Crystal & Case & Theory & Remark & Result \\
\hline
Ga at the coincidence interface of Cu(111) with Ta-terminated WC-type TaN(0001) & one solute atom per 0.66 nm², matched at 4:3 surface cells, rotated by 30°, TaN strained by -0.6% and -0.6% & RPBE & the same calculation in r2SCAN missed its lab check; an idealized interface, with no sites tried inside the TaN; the conductor would break within itself first & Rice-Wang change in the work of separation per solute atom (negative if embrittling) (solute on the TaN fracture surface) -0.28 eV \\
W-for-Ni substitution at the NiAl(110)‖bcc-Ta(110) coincidence interface & one solute atom per 0.70 nm², matched at 2:3 surface cells, rotated by 0°, Ta strained by 0.1% and 0.1% & DFT (PBEsol) & the same calculation in r2SCAN missed its lab check; an idealized interface, with no sites tried inside the Ta; the conductor would break within itself first & Rice-Wang change in the work of separation per solute atom (negative if embrittling) (solute on the Ta fracture surface) 1.46 eV \\
Zn at the coincidence interface of Ir(111) with Ta-terminated WC-type TaN(0001) & one solute atom per 1.02 nm², matched at 16:13 surface cells, rotated by 13.9°, TaN strained by 2.7% and 2.7% & RPBE & the same calculation in r2SCAN missed its lab check; an idealized interface, with no sites tried inside the TaN; the conductor would break within itself first & Rice-Wang change in the work of separation per solute atom (negative if embrittling) (solute on the Ir fracture surface) -0.57 eV \\
As on a Si site at the Si-terminated CoSi$_2$(111)/N-terminated wurtzite AlN(000$\bar{1}$) coincidence interface & one solute atom per 1.10 nm², matched at 9:13 surface cells, rotated by 13.9°, AlN strained by 0.7% and 0.7% & r2SCAN meta-GGA & this method missed its lab check; an idealized interface, with no sites tried inside the AlN; the conductor would break within itself first & Rice-Wang change in the work of separation per solute atom (negative if embrittling) (solute on the CoSi2 fracture surface) -1.01 eV; change in the work of separation per area (solute on the CoSi2 fracture surface) -0.15 J/m² \\